SrCaNi2H6 [Fm-3m, No. 225] by DFT-r2SCAN => density 4.54 g/cm³, energy above competing phases 23 meV/atom, cohesive energy 3.20 eV/atom, states at Fermi level 0.19 per eV per atom
BiCdTeI3 [P3m1] by DFT-r2SCAN => calculated band gap 1.80 eV
CuAu-ordered Ga2SbAs [P-4m2] by G0W0 with spin-orbit coupling => calculated band gap 0.51 eV; vs observed: GaAs0.5Sb0.5 (alloy, F-43m): band gap 0.81 eV
Ca2Pb [Pnma, No. 62] by DFT-r2SCAN => formation energy -0.72 eV per atom; vs observed: formation enthalpy -209.2 kJ/mol (orthorhombic, 298 K)
Ca2PtO4 [Pbam, No. 55] by DFT-r2SCAN => magnetic moment 0.00 μB per atom
ZnSiO3 [Pbca, No. 61] by DFT-r2SCAN => static dielectric constant 8.3
Ba4Al6O13 [I-43m], temperature: 300 by DFT-r2SCAN => lattice thermal conductivity along c at 300 K by the Boltzmann equation in r2SCAN 1.61 W/(m K)
Sn3GeSe4 [Pm, No. 6] by r²SCAN+rVV10 => shear modulus 20 GPa, Young's modulus 49 GPa
TaSbO4 [P2_1/c, No. 14] by DFT-HSE06 => magnetic moment 0.00 μB per atom
Ir2Sn3 [P-3m1], (01-12) surface by DFT-r2SCAN => surface energy 0.68 J/m²
sulvanite-type Cu3TaTe4, temperature: 600, bands: hse06, carriers: electrons, doping: 19 by phonons at Γ and the response to a field (r²SCAN+rVV10) => static permittivity, as AMSET was given it 9.2, polar phonon's effective energy 17 meV
Re3CoOs [P2_1/m, No. 11] by DFT-r2SCAN => density 19.60 g/cm³, cohesive energy 7.11 eV/atom, states at Fermi level 0.703 per eV per atom
RuSeS [P2_13, No. 198] by DFT-HSE06 => calculated band gap 1.66 eV
CuRhRuO4 [Imma, No. 74], double counting: following, bands: r2scan, kelvin: 600 by r²SCAN+DMFT at 600 K (remark: with mostly assumed scattering) => paramagnet's electronic thermal conductivity at 600 K by DMFT 5.1 W/(m K)
Y2MgCS2 [P-3m1, No. 164], wavelength: 850, thickness: 600, diameter: 5, bias: 1.2, gap: HSE06, bands: hse06 by HSE06, with r²SCAN's spin-orbit correction => calculated band gap in the photodiode 1.18 eV
Ba3PdSc2O7 [P4/mmm, No. 123] by DFT-r2SCAN => density 5.86 g/cm³, energy above competing phases 55 meV/atom, cohesive energy 5.83 eV/atom